Computed values

Sn on Ti's site in amorphous TiB2, mean over sites / RPBE on r2SCAN geometries (remark: not checked against measurements; a learned potential made the glass; other atoms move most in some hops; some hops end in hardly any well; sites were chosen for an easy hop of the host's atom) / barrier to hop into a neighbouring Ti vacancy 0.96 eV